At the ωB97M-V//r2SCAN+rVV10 level, AlEt3 adsorbed on α-cristobalite SiO2(101) with 2.4 OSiMe3 and 2.4 OH per nm² (molecular adsorption, coverage 0.61 nm⁻²) (remark: not checked against measurements; distant slab atoms move, so it may depend on the cell's size; one of several forms of this termination; counts from the monomer, though the vapour can be largely dimers) shows an adsorption energy (negative if bound) of -1.19 eV.

At the rev-vdW-DF2 level, O2 adsorbed on bare TiN(100) (coverage 0.86 per nm², intact) (remark: the same calculation in r2SCAN+rVV10 missed its lab check) shows an adsorption energy (negative if bound) of -3.04 eV.

According to ωB97M-V//r2SCAN+rVV10, Ru(EtCp)2 adsorbed on β-Si3N4(0001) with 6.0 F and 6.0 NH per nm² (molecular adsorption, coverage 0.67 nm⁻²) (remark: not checked against measurements) has an adsorption energy (negative if bound) of -0.81 eV.

According to ωB97M-V//r2SCAN+rVV10, CF3COOH bound to hydroxylated α-Al2O3(0001), areal density of bridging OH 15.3/nm² (molecular adsorption, coverage 0.73 nm⁻²) (remark: not checked against measurements; partly dissociated, with a bond stretched by over 18%) has an adsorption energy (negative if bound) of -1.06 eV.

According to optB88-vdW//rev-vdW-DF2, Al/Ir-terminated IrAl(110) with adsorbed CH3F (remark: the same calculation in rev-vdW-DF2 missed its lab check) has an adsorption energy (negative if bound) of -0.35 eV and a formation energy (against CH4(g), HF(g) and H2(g)) of 0.72 eV.

At the ωB97M-V//r2SCAN+rVV10 level, octafluorocyclobutane adsorbed on Si(100)-(2×1), with one H on each dimer atom (molecular adsorption, coverage 0.85 nm⁻²) (remark: not checked against measurements) shows an adsorption energy (negative if bound) of -0.34 eV.

At the vdW-DF2 level, PCl3 on the bare iridium (111) surface (molecular adsorption, coverage 0.98 nm⁻²) (remark: the same calculation in r2SCAN+rVV10 missed its lab check; at best metastable, as a reacted form is lower in r2SCAN+rVV10) shows an adsorption energy (negative if bound) of -1.27 eV.

According to RPBE//rev-vdW-DF2, TiI4 adsorbed on Si-terminated C54-TiSi2(111) precovered with 8.8 Si per nm² (1.36 nm² cell) (remark: the same calculation in rev-vdW-DF2 missed its lab check on clean surfaces) has an adsorption energy (negative if bound) of 0.42 eV.

According to rev-vdW-DF2, HNEt2 adsorbed on bare RuAl(110) (molecular adsorption, coverage 1.00 nm⁻²) (remark: the same calculation in r2SCAN+rVV10 missed its lab check) has an adsorption energy (negative if bound) of -1.32 eV.

According to rev-vdW-DF2//r2SCAN+rVV10, SiMe3Cl adsorbed on bare anatase TiO2(101) (molecular adsorption, coverage 0.86 nm⁻²) (remark: not checked against measurements; at best metastable, as a reacted form is lower in r2SCAN+rVV10) has an adsorption energy (negative if bound) of -0.61 eV.

At the vdW-DF2 level, MoOCl4 adsorbed on Ru(0001), with a quarter layer of O in hcp hollows (2×2) (coverage 0.99 per nm², intact) (remark: not checked against measurements; at best metastable, as a reacted form is lower in r2SCAN+rVV10) shows an adsorption energy (negative if bound) of -2.14 eV.

At the rev-vdW-DF2 level, SiH(NMe2)3 adsorbed on bare θ-TaN(0001), ending in Ta (coverage 1.12 per nm², intact) (remark: the same calculation in r2SCAN+rVV10 missed its lab check; the surface is metastable, as it has a lower form; at best metastable, as a reacted form is lower in r2SCAN+rVV10) shows an adsorption energy (negative if bound) of -2.10 eV.

At the RPA+rSE@PBEsol//r2SCAN+rVV10 level, SiH4 at the H-terminated 4H-SiC(0001) surface, one H atom per topmost Si (molecular adsorption, coverage 1.02 nm⁻²) (remark: not checked against measurements) shows an adsorption energy (negative if bound) of -0.12 eV.

According to RPBE//rev-vdW-DF2, SiClI3(ads) on NiSi2(111) with Si termination (remark: the same calculation in rev-vdW-DF2 missed its lab check) has an adsorption energy (negative if bound) of 0.34 eV and a formation energy (against HCl(g), SiH4(g), HI(g) and H2(g)) of -2.06 eV.

According to ωB97M-V//r2SCAN+rVV10, W(CO)6 on am-InGaZnO4 with a surface OH concentration of 6.9×10¹⁴ cm⁻² (molecular adsorption, coverage 0.86 nm⁻²) (remark: not checked against measurements; one small patch, and a learned potential made the glass; the surface is metastable, as it has a lower form) has an adsorption energy (negative if bound) of -0.75 eV.

At the rev-vdW-DF2 level, HI adsorbed on Co/Si-terminated CoSi2(110) (remark: this method missed its lab check; some starts fell apart, so it may be short-lived) shows an adsorption energy (negative if bound) of -0.53 eV.